DFT results

Formula & Space group & System & Theory & Remark & Result & experiment \\
\hline
Al$_5$PAsSb$_3$ & R3m & - & MACE-MPA-0 (machine-learned potential) & - & volume 26.4 Å³ per atom & - \\
HfZr$_3$P$_4$ & Pm$\bar{3}$m & - & HISS & - & density of states within about 0.4 eV of the Fermi energy 0.346 states/eV per atom & - \\
Hf$_2$TiGe$_2$ & P4/mbm & neutral N interstitial (N$_{\mathrm{i}}$), 30-site supercell & DFT (r2SCAN) & - & density of states within about 0.4 eV of the Fermi energy 0.562 states/eV per atom & - \\
BeHgS2 & R3m & Ga substituting for Hg, 1 in 13 & DFT (r2SCAN) & doubtful & substitution energy -0.69 eV & - \\
W$_4$C$_3$ & I4/mmm & substitutional N on the C site (N$_{\mathrm{C}}$) (site 2 of 2), substituted fraction x = 1/15 & r2SCAN+SOC & - & substitution energy -0.30 eV & - \\
SrWO4 & C2/c & Sn substituting for W, 1 in 4 & DFT (r2SCAN) & - & lattice parameter a 7.876 angstrom; cell parameter along the b axis 11.72 angstrom; c-axis length 5.617 angstrom; mean distance between the dopant and its 4 nearest neighbours 1.989 angstrom; ΔV$_{atom}$/V$_{atom}$ -0.219 % & - \\
Mg$_6$CuZn(100) surface & I4/mmm & t$_{film}$ = 6.6 Å & hybrid DFT (HSE06) & - & density of states within about 0.2 eV of the Fermi energy 0.369 states/eV per atom & - \\
CaZnSbH(11$\bar{2}$0) surface & R$\bar{3}$m & t$_{film}$ = 6.5 Å & TM & - & ionization potential 4.26 eV & - \\
Cu$_4$Ge$_2$S$_2$Te$_3$Se & P1 & - & rMS-RPBEl & - & density of states within about 0.4 eV of the Fermi energy 0.306 states/eV per atom & - \\
ZrCd & P4/nmm & neutral Cd vacancy, 36-atom cell, Cd-rich & DFT (LDA) & doubtful: it includes the strain energy of another functional's geometry & ΔE$_f$ 1.60 eV & - \\
Mn2TiS4 & C2/m & - & SevenNet-l3i5 (machine-learned potential) & - & modulus of rigidity (Hill average) 47.38 GPa; E$_{VRH}$ 115.0 GPa; isotropic Poisson ratio (VRH) 0.214; polycrystalline longitudinal elastic wave velocity v$_l$ 5.467 km/s; polycrystalline transverse sound velocity 3.297 km/s; elastic-constant Debye temperature T$_D$ 434.7 K & - \\
Mn$_2$Fe$_2$Ni$_3$ & R3m & - & DFT (r2SCAN) & - & lattice parameter a 2.606 angstrom; c-axis length 42.86 angstrom & - \\
NiCu$_3$Al$_2$ & P3m1 & - & MACE-MPA-0 (machine-learned potential) & - & modulus of rigidity (Hill average) 43.43 GPa; E$_{VRH}$ 116.3 GPa; elastic stiffness coefficient c$_{11}$ 176.6 GPa; elastic stiffness coefficient c$_{12}$ 97.20 GPa; elastic stiffness coefficient c$_{13}$ 82.18 GPa; elastic stiffness coefficient c$_{33}$ 206.7 GPa & - \\
indium monotelluride-I & - & - & hybrid DFT (HSE06) & - & lattice parameter a 8.575 angstrom; c-axis length 7.190 angstrom; calculated density 6.091 g cm⁻³; average nearest-neighbor distance ⟨d$_{NN}$⟩ 3.015 angstrom; average distance d$_{avg}$ from Te to the 2 nearest atoms 2.822 angstrom & a = 8.42, c = 7.12 Å (TlSe type (B37)), density = 6.29 g/cm³ (tetragonal) \\
Ba$_5$SSe$_4$(100) surface & Immm & t$_{film}$ = 9.2 Å & HISS & - & calculated band gap E$_g$ 3.11 eV & - \\
Ir$_5$Rh$_3$ & Cmmm & substitutional Ag on the Rh site (Ag$_{\mathrm{Rh}}$) (next to 10 Ir and 2 Rh), substituted fraction x = 1/12 & DFT (LDA) & - & density of states within about 0.4 eV of the Fermi energy 1.123 states/eV per atom & - \\
Ta$_5$Rh$_4$Pd(101) surface & P4/mmm & t$_{film}$ = 8.4 Å & vdW-DF-C09 & doubtful: it includes the strain energy of another functional's geometry & E$_{surf}$ 3.19 J m-2 & - \\
CoNi3Pt4 & I4/mmm & - & EAM (force field) & - & volume 12.7 Å³ per atom & - \\
Ti5MoC6 & C2/m & (010) surface, 9.1 Å film & DFT (r2SCAN) & - & E$_{surf}$ 3.62 J m-2 & - \\
BeZnTe2 & - & (010) film, about 8 Å thick ({11-20} on the underlying hexagonal axes), with Se for the outermost Te & HISS & - & ionization potential 6.36 eV & - \\
hexagonal YGaO3 & P63cm & - & DFT (r2SCAN) & - & electron band mass 0.40 m₀ & - \\
rhombohedral Bi & R-3m & Sr substituting for Bi, 1 in 32 & hybrid DFT (HSE06) & - & density of states within about 0.4 eV of the Fermi energy 0.228 states/eV per atom & - \\
TaRu5Si4 & - & (101) film, about 9 Å thick (on the ordered crystal's own axes) & MS1 & - & calculated band gap E$_g$ 0.00 eV & - \\
RbScTe$_2$ & R$\bar{3}$m & substitutional Sb on the Te site (Sb$_{\mathrm{Te}}$), substituted fraction x = 1/14 & hybrid DFT (HSE06) & doubtful & substitution energy 2.45 eV & - \\